{"compound": "amorphous SiO2 with 4.1 OH per nm²", "system": "reaction [C2H3O2]* + Zr(NMe2)4 → NMe2* + [C2H3O2]Zr(NMe2)3 (Zr(NMe2)4 = tetrakis(dimethylamido)zirconium) at a full inhibitor layer of acetic acid (bound by AcOH + OH* → C2H3O2* + H2O; 3.4 per nm²), 1.45 nm² cell, gas at 10 Pa", "method": "transition-state theory on r2SCAN+rVV10", "remark": "not checked against measurements; from a constrained structure, not a true saddle; one patch of a glass that a learned potential made; the slab has a lower form; with estimated vibrations", "Arrhenius activation energy of the surface reaction starting from the adsorbed state at 250 °C [eV]": 0.31, "log10(ν / s⁻¹) of the reaction out of the adsorbed state at 250 °C": 13.1, "log10(k/s⁻¹) from the adsorbed state at 250 °C": 10.1, "log10(k_−1/s⁻¹) for the reverse step at 250 °C": 5.3, "log10 of the reaction probability per surface collision at 250 °C": -2.8}